Simulation summary

Compound & Case & Functional & Remark & Core-level Si 2p binding-energy shift (relative to the same atom without the defect) [eV] \\
\hline
SiO2/Si0.75Ge0.25(110) strained to Si & Si atom (bonded to 4 O at 1.59 to 1.63 Å; 3.4 Å from the defect's centre; 2.5 Å into the amorphous SiO2 from the interface) at interstitial H (charge -1; 0.1 Å into the Si0.75Ge0.25 from the interface) in a stack & HSE06 ΔSCF & atoms' shifts narrowly missed their lab check; one small model of the interface; the frozen core made Si's shifts 12% too large in test molecules & -0.76 \\